{"formula": "cadmium silicon diphosphide chalcopyrite", "xc": "PBEsol", "volume [Å^3/atom]": 20.9}